DFT results

Compound & Symmetry & Case & Theory & Remark & Substitution energy [eV] \\
\hline
Hg5MgSeTe5 & P1 & P substitutional on Te (site 2 of 5), 1 in 15 & SCAN+rVV10 & doubtful: it includes the strain energy of another functional's geometry & 0.9 \\